Q: What does r2SCAN+rVV10 give for rhombohedral potassium scandium gallium bromide K2ScGaBr6 (space group R-3)?
A: The valence-band hole effective mass within the ab plane is 1.3 m₀ and the hole effective mass along c is 1.5 m₀.

Q: What does r²SCAN give for ZnS (space group P63mc)?
A: The ⟨q_Bader⟩(Zn) is 0.96 e and the ⟨q_Bader⟩(S) is -0.96 e.